Simulation summary

Compound & Space group & Theory & HSE06 hole DOS mass [m0] \\
\hline
chalcopyrite CdSnP2 & I-42d & HSE06 with spin-orbit coupling where it matters, at 300 K & 0.43 \\